vacancy-ordered double perovskite Cs₂TeI₆ by BEEF-vdW => E_f -0.87 eV atom⁻¹